Compound  Space group  System  Functional  Remark  Result
second intermediate that forms as the OH⁻ ion splits the Si–N bond of an aqueous Si(NH2)F2-NH2 cluster used to model Si3N4  -  3 further explicit waters, etchant at 1 mol/L, associative path; at this point: adduct  ωB97M-V/SMD//B3LYP-D4  -  WBI(Si–N_leaving) 0.42; intrinsic atomic orbital partial charge on the central silicon atom 1.89 e; IAO charge on the leaving N -0.78 e; bond order (Wiberg) of the new Si–O linkage 0.76
CoSi2 (cobalt disilicide)  Fm-3m  fluorite-type structure, in uniaxial strain normal to (100), lateral lattice held  PBEsol  -  Cauchy stress at 1.2% tensile strain 3.01 GPa; Cauchy stress at 3% tensile strain 7.05 GPa; Cauchy stress at 6% tensile strain 12.7 GPa; Cauchy stress at 9% tensile strain 17.5 GPa; Cauchy stress at 12% tensile strain 21.3 GPa; Cauchy stress at 15% tensile strain 24.4 GPa
free-standing HfO2 slab (parent phase: polar orthorhombic Pca21, orientation: (101), cation layers: 5)  -  without surface passivation, polar axis along [001]  HSE06 on r2SCAN+rVV10 geometries  this method missed its lab check; it may have no barrier to the lower form; only metastable; the k-mesh can miss a band edge  IP (bulk VBM, P⁺ surface) 6.87 eV; bulk-referenced ionization potential of the negatively polarized surface 8.13 eV
non-polar orthorhombic (Pbcn) HfO2 with Lu on 6.25% of the cation sites and Ta on 6.25% of the cation sites  -  stress-free, one quasi-random Hf28Lu2Ta2O64 cell  PBEsol  not checked against measurements  relative energy with respect to the ferroelectric Pca2_1 phase 56.8 meV per formula unit
amorphous SiO2 bearing 4.1 OH groups per square nanometer  -  surface Si atom (bonded to 3 O, and to O of the adsorbate; 1.3 Å below the adsorbate-free surface's top heavy atom) beside reacted acetone (inserted into a surface Si-O bond), surface coverage 0.69 nm⁻²  r2SCAN on r2SCAN+rVV10 geometries  one small patch, and a learned potential made the glass; the surface is metastable, as it has a lower form; other products may be lower  ground-state QTAIM charge of Si 3.23 e; Bader charge of Si with the core hole (hole charge included) 3.49 e
amorphous InGaZnO4 of low density (5.53 g/cm³)  -  In atom (with a share of the trapped electrons; neighbours O at 2.07, 2.19 and 2.23 Å; nearest metal In at 2.93 Å; 2.23 Å from the defect) at an O vacancy holding one H (charge -1; as H on metal; the missing O was bonded to 3 In and 1 Ga; nearest metals Ga at 2.0 Å, In at 2.2 Å, In at 2.3 Å, In at 2.7 Å and In at 3.0 Å)  LAK on r2SCAN geometries  such values missed their lab check, which had only other elements; a learned potential made the glass; metals trap two of the electrons, and in HSE06 such forms are almost never as stable as charge +1  QCC C_Q for In-115 -386 MHz; electric-field-gradient (EFG) asymmetry η 0.36
an interstitial N2 molecule in amorphous Ga-Zn oxide (Ga:Zn = 1:2)  -  at a site beside a void where it rests at charge 0 as an N2 molecule, with N bonded to no metal, and N bonded to no metal, Fermi level at the conduction band minimum, against N2 gas  r2SCAN  a learned potential made the glass; not checked against measurements; without dispersion; one site in one model  E_f (q = 0) 0.18 eV
O2 interstitial in amorphous In-Zn oxide with a cation ratio of In:Zn = 1:5  -  at a site beside a void where it rests at charge -1 as a superoxide ion, with O bonded to Zn at 2.11 Å, Zn at 2.12 Å, and O bonded to Zn at 2.22 Å, Fermi level at the conduction band minimum, against O2 gas  r2SCAN  a learned potential made the glass; not checked against measurements, and a related check on crystals missed; without dispersion; one site in one model; in a larger cell the conduction band may take its electrons  E_f (q = -2) 0.96 eV
V_O in a-In-Ga-Zn-O (In:Ga:Zn = 1:4:1)  -  EF − E_CBM = 0, Δμ = 0 with respect to ½O2  r2SCAN  a learned potential made the glass; not checked against measurements  SD over samples of E_f,min + Em,LR, q = +2 0.29 eV
SiH2N(C(CH3)(NCH3))(CH3) adsorbed on Si-terminated MnP-type RhSi(011) (axes b < a < c)  -  -  rev-vdW-DF2  -  net atoms-in-molecules (AIM) charge of the adsorbate 0.10 e; Δφ on adsorption at 1.58 nm² per adsorbate -1.27 eV; highest harmonic vibrational frequency of the adsorbate 3082 1/cm
ZB indium(III) phosphide  -  Si interstitial migration, path: the lowest for long-range travel, charge +2  PBEsol  a rival form or path lies close; the same calculation in r2SCAN missed its lab check  pressure derivative of the migration barrier, dE_m/dP 6.4 Å³; strain derivative of the migration barrier for biaxial strain in the (001) plane (tensile positive), minimum over orientations -67 meV/%; highest slope of migration energy vs. tensile biaxial strain in the (001) plane among hop orientations 21 meV/%; (∂Em/∂ε)_min over orientations, uniaxial stress along [110], tension positive -70 meV/%; maximum strain derivative of the migration barrier over orientations, uniaxial stress along [110] (tensile strain positive) 69 meV/%
BCl3/hydroxylated β-Ga2O3(010) with terminal and bridging OH coverages of 5.8 and 5.8 nm⁻² respectively  -  coverage 0.73 × 10¹⁴ cm⁻², molecular state  RPBE-D3//r2SCAN+rVV10  not checked against measurements; a bond of the surface opens  E_ads (negative for stable adsorption) -1.07 eV
unsupported 5-cation-layer slab model of the brookite TiO2 (100) surface  -  Miller indices referred to a 9.2 × 5.4 × 5.1 Å cell, clean surface  r2SCAN on r2SCAN+rVV10 geometries  not checked against measurements  surface formation energy (mean of both faces) 1.18 J m-2; vacuum-level difference ΔE_vac between the two sides (absolute value) 0.17 eV
4H-carborundum  -  Cl(C)-N(C) complex, 4H host, defect of charge +2 at the C site having 4 Si atoms between 1.88 and 1.90 Å away  r2SCAN  -  mean Bader charge per atom for 2 C atoms lying 4.1 Å from the defect center -2.73 e
2H-MoSe2 (P63/mmc) with Cl on 6.25% of the Se sites (2.0×10²¹ cm⁻³)  -  bulk layered crystal, periodic array of neutral dopants, at the undoped r2SCAN+rVV10 lattice, no spin-orbit coupling  HSE06 on r2SCAN+rVV10 geometries  not checked against measurements; its carriers are neither clearly free nor bound  energy of the conduction valley at 0.25 of the way from K to H relative to the band edge (undoped host) 0.171 eV; depth of the valence valley at K below the valence band edge (undoped host) 0.274 eV; change on doping in the depth of the valence valley at K below the valence band edge -0.036 eV
*CH3CO → *CH3C + *O on the Al/Rh-terminated RhAl(110) facet  -  -  harmonic transition-state theory on r2SCAN+rVV10//rev-vdW-DF2  the same calculation in rev-vdW-DF2 missed its lab check on barriers  base-10 logarithm of the forward reaction rate constant in s⁻¹ at 200 °C -0.2; base-10 logarithm of the forward reaction rate constant in s⁻¹ at 300 °C 2.0; base-10 logarithm of the forward reaction rate constant in s⁻¹ at 400 °C 3.5; log₁₀(k_−1/s⁻¹), reverse step, per site with θ = 1 for each reacting adsorbate, T = 300 °C 1.5